Computed values

Within optB88-vdW//r2SCAN+rVV10, the reaction Ru(tmm)(CO)3 → Ru(tmm)(CO)2* + CO* (Ru(tmm)(CO)3 = tricarbonyl(trimethylenemethane)ruthenium) at a full inhibitor layer of bis(dimethylamino)dimethylsilane (bound by SiMe2(NMe2)2 → SiC6H17N2* + ½ H2; 1.9 per nm²), less one molecule per cell, on bare Ru(0001) (1.57 nm² cell) (remark: not checked against measurements; from a constrained structure, not a true saddle) is found to have a transition-state energy referenced to the reactants at infinite separation of -2.62 eV, an activation barrier relative to the adsorbed state of -0.13 eV and a transition-state energy difference between the inhibited and uninhibited surfaces (inhibited − uninhibited, each at its best site) of 0.53 eV.
Within r2SCAN on r2SCAN+rVV10 geometries, an O atom (bonded to H and C) of intact adsorbed EtCOOH on clean Si(100)-p(2×2) with buckled dimers (surface concentration Γ = 0.85 nm⁻²) is found to have a Bader atomic charge q(O) in the electronic ground state of -1.21 e, a final-state Bader charge of O, including the core-hole charge of -0.77 e and a ΔN_Bader of the adsorbate (core-hole state minus ground state, overestimates charge transfer) of 0.37.
Within PBEsol on HSE06 geometries, an indium monovacancy in zinc-blende indium phosphide (charge -1, spin 1, about C2v symmetry) (remark: such values missed their lab check; a lower, rearranged state exists; the ground state is unsure; not corrected for spin contamination; values under 150 MHz may be the supercell's) is found to have an electron spin dipole-dipole part of the fine-structure parameter D of -640 MHz and a magnitude of the zero-field splitting parameter E (spin-spin contribution only) of 132 MHz.
Within r²SCAN, interstitial H in non-crystalline In-Zn oxide of metal ratio In:Zn = 2:1 (model 4 (168 atoms/cell)) (remark: a learned potential made the glass; the activation energy is too high, to judge by measurements) is found to have a long-range migration enthalpy Em from the ground-state site, q = +1 of 1.45 eV.
γ-brass Ni2Zn11 was studied in optB88-vdW//rev-vdW-DF2 (remark: not checked against measurements), where its formation energy equals -0.14 eV atom⁻¹.
gaseous AlMe(OMe) (name: methoxo(methyl)aluminium) was studied in ωB97M-V//ωB97X-D3(BJ) (remark: not checked against measurements), where its first vertical ionization energy equals 7.16 eV, its adiabatic IP equals 6.25 eV, its vertical electron affinity (VEA) equals 0.81 eV, its adiabatic EA equals 1.15 eV and its anion VDE equals 1.38 eV.
A surface As atom (bonded to 3 Ga, and to Hf of the adsorbate; 0.3 Å below the adsorbate-free surface's top heavy atom; one of 2 alike) beside the adsorbed product of the step Hf(NMe2)4 → Hf(NMe2)3* + NMe2* on pristine GaAs (110) facet (surface concentration Γ = 0.74 nm⁻²) was studied in r2SCAN ΔSCF on r2SCAN+rVV10 geometries (remark: its lab check passed, but had no case like this; the product may have lower forms), where its ΔBE(As 3d5/2) vs. the substrate peak equals -0.04 eV, its As 3d5/2 BE shift from the substrate line (initial-state part only) equals -0.20 eV and its As 3d5/2 final-state shift vs. the substrate line equals 0.16 eV.
Within r2SCAN+rVV10, a free-standing (001) film of 8 cation layers cut from polar orthorhombic (Pca21) HfO2 (polar axis c, bare, faces named by its polarization as cut) (remark: not checked against measurements) is found to have an energy of the parent bulk crystal relative to the bulk monoclinic (P21/c) phase of 44.8 meV per cation.
gaseous GeH2 (name: germylene) was studied in ωB97M-V//ωB97X-D3(BJ), where its energy change of the cation on relaxation from the neutral geometry (cation consists of weakly bound fragments) equals -0.69 eV and its energy change of the anion on relaxation from the neutral geometry equals -0.01 eV.
Within r²SCAN, vanadium replacing rhodium at the intrinsic stacking fault on the (111) plane in Rh (rhodium) (Fm-3m, No. 225) is found to have a net atomic charge of V from Bader analysis, site nearest the fault plane of 1.29 e, a d_min(V–X) at the site nearest the fault plane, X = any neighboring atom of 2.632 Å, a vanadium Bader net charge away from the fault (bulk-like site) of 1.30 e, a shortest interatomic distance to V at a site far from the fault of 2.651 Å and a relaxation volume far from the fault of -1.0 Å³.
Within RPBE on rescaled r2SCAN geometries, a substrate-free layer, 1.17 nm thick, parallel to the (11-20) plane of TaN (tantalum nitride) (P-6m2, No. 187) (8 atomic layers thick, [0001] transport direction, T = 300 K) (remark: not checked against measurements; functionals differ widely on its moments) is found to have a conductance per unit width in the ballistic limit (Fermi energy shifted by -0.2 eV) of 6.10 G₀/nm, a conductance per unit width in the ballistic limit (Fermi energy shifted by -0.1 eV) of 6.05 G₀/nm, a conductance per unit width in the ballistic limit (Fermi energy shifted by +0.1 eV) of 4.94 G₀/nm and a conductance per unit width in the ballistic limit (Fermi energy shifted by +0.2 eV) of 5.76 G₀/nm.
gaseous P(OEt) (name: ethoxophosphorus) was studied in ωB97M-V//ωB97X-D3(BJ), where its P 3p character of the orbital vacated on vertical ionization equals 79 %, its O 2p character of the orbital vacated on vertical ionization equals 18 % and its RMS radius of the vertically ionized orbital equals 1.5 Å.
Within HSE06 (relaxed in HSE06), the fluorine-on-oxygen substitutional defect in InGaZnO4 (amorphous, low density, 5.53 g/cm³) (in place of an O atom that was bonded to four In atoms at 2.13, 2.16, 2.22 and 2.34 Å) (remark: a learned potential made the glass; not checked against measurements; one site in one model; the ion has left its site, so it's more like an interstitial near a neutral vacancy; includes a lasting rearrangement of the glass) is found to have a transition level ε(+1/-1) measured down from the CBM of -0.06 eV.
(cyclopentadienyl)tris(dimethylamido)hafnium adsorbed on a full inhibitor layer of 1,2,4-triazole (bound by triazole + OH* → C2H2N3* + H2O; 3.4 per nm²) on amorphous SiO2 with 4.1 OH per nm² (1.45 nm² cell) was studied in r2SCAN+rVV10 (remark: not checked against measurements; one patch of a glass that a learned potential made; the slab has a lower form), where its adsorption energy for molecular (undissociated) adsorption, negative if favourable equals -0.91 eV.
one excess Mg atom in organosilicate low-k dielectric (SiCOH) with 1/4 of bridges as CH2 (q = +2, midgap Fermi level, mean over the most stable site in each supercell) was studied in r²SCAN (remark: not checked against measurements; the glass is a bond-switching model), where its insertion energy relative to bulk Mg equals 1.20 eV and its E_sol (ref. free Mg atom) equals -0.51 eV.
the gas-phase reaction TeH(hmds) → TeH + hmds (hmds: bis(trimethylsilyl)amido) was studied in PBE0-D3(BJ) (remark: not checked against measurements; spin-orbit coupling is treated only roughly), where its bond dissociation enthalpy (BDE) at 298 K equals 223.0 kJ/mol and its ΔrS(298 K, 1 bar) equals 172 J/(mol K).
Within PBE0-D3(BJ)/SMD//B3LYP-D4, wet-chemical oxidation of the Ge–Ge bond in the germanium model GeH2F-GeH3 with aqueous H2O2 as the oxidant (extra explicit H2O: 3, etchant: 1 mol/L, reaction type: multistep oxidation) (remark: this method missed its lab check; the change with temperature is unreliable; ωB97M-V's barriers for Ge and SiGe are far above those from measured etch rates) is found to have a log10 of the Eyring rate constant per bond (s⁻¹) at 80 °C and 1 M etchant of -5.9.
Within r²SCAN, an In atom (bonded to 5 O at 2.04 to 2.53 Å) in amorphous In-Ga-Zn oxide (In:Ga:Zn = 2:2:1) (defect-free, quenched sample 6) (remark: such values missed their lab check, which had only other elements; a learned potential made the glass) is found to have a ¹¹⁵In quadrupole coupling C_Q (eQV_zz/h) of -221 MHz and an electric-field-gradient (EFG) asymmetry η of 0.31.
Within RPBE//rev-vdW-DF2, the reaction of Co(CO)4(g) with 2 SiHCl3(g) and 2 H2(g) to give CoSi2(s), 4 CO(g) and 6 HCl(g) (remark: this method missed its lab check, putting depositions too far uphill) is found to have a ΔE_elec of reaction of 5.22 eV, a ΔrG at 200 °C, pi = 1 bar for every gas of 1.84 eV, a ΔrG at 300 °C, pi = 1 bar for every gas of 1.18 eV and a ΔrG at 400 °C, pi = 1 bar for every gas of 0.52 eV.
Within r²SCAN, migration of the chromium interstitial in HfZrO4 (HZO) (Pc, No. 7) (an ordered alloy, path: the lowest for long-range travel along one line, charge +3) (remark: a rival form or path lies close; the supercell may bias an open shell's anisotropy; not checked against measurements) is found to have a migration energy Em at ΔV/V0 = -1.5% (hydrostatic) of 3.317 eV, a migration energy Em at ΔV/V0 = +1.5% (hydrostatic) of 3.456 eV, a diffusion barrier at -2% equibiaxial strain in the (001) plane of 3.246 eV, a diffusion barrier at +2% equibiaxial strain in the (001) plane of 3.573 eV, a hopping barrier at ε = -1% under uniaxial stress σ ∥ [100] of 3.334 eV and a hopping barrier at ε = +1% under uniaxial stress σ ∥ [100] of 3.449 eV.
Within a mean-field microkinetic model on r2SCAN+rVV10//rev-vdW-DF2 (worse than guessing on published processes), thermal ALD of molybdenum films on Mo(110) from Mo(C6H6)(CO)3, with NH3 as the second reactant (doses: 10 Pa for 2 s then 100 Pa for 10 s, with 5 s purges) (remark: this model missed its lab check; the model has no sink for the precursor's carbon, so any that stays limits growth; no growth of Mo, with solid MoC favoured; that may be false, as this functional puts deposition too far uphill; the lack of growth may be false, as a ligand can't leave in the model) is found to have a net GPC (Mo, 100 °C) of 0.00 atoms/nm² and a net GPC (Mo, 200 °C) of 0.00 atoms/nm².
The reaction C2H5O* → C2H5* + O* at a full inhibitor layer of ethanol (bound by EtOH → C2H5O* + ½ H2; 4.7 per nm²) on clean Cu(111) (1.48 nm² supercell) was studied in rev-vdW-DF2//r2SCAN+rVV10 (remark: r2SCAN+rVV10 missed its lab check on layers' densities and losses; the products may lie far above their lowest places), where its ΔE_rxn to the adsorbed products equals 1.03 eV.
Ca on Al's site in α-Al2O3 (R-3c) (net spin 2 μB at charge +1 and 1 μB at charge 0) was studied in DD-r2SCAN (remark: such values missed their lab check), where its Franck–Condon energy EFC in final charge state +1, from the ground-state geometry of initial charge state 0 equals 1.43 eV, its SHR in charge state +1, from the geometry of charge state 0 equals 24, its effective phonon energy at charge +1, +1/0 configuration coordinate equals 51 meV, its Franck–Condon energy EFC in final charge state 0, from the ground-state geometry of initial charge state +1 equals 1.90 eV, its SHR in charge state 0, from the geometry of charge state +1 equals 29 and its effective phonon energy at charge 0, +1/0 configuration coordinate equals 59 meV.
the reaction NiCp(NO)(g) + 2 SiH4(g) → NiSi2(s) + 1/3 CpH(g) + 2/3 C2H2(g) + HCN(g) + CO(g) + 13/3 H2(g) was studied in r2SCAN+rVV10//rev-vdW-DF2 (remark: this method missed its lab check, putting depositions too far uphill), where its ΔE_elec of reaction equals 0.36 eV, its ΔrG at 200 °C, pi = 1 bar for every gas equals -2.72 eV, its ΔrG at 300 °C, pi = 1 bar for every gas equals -3.28 eV and its ΔrG at 400 °C, pi = 1 bar for every gas equals -3.86 eV.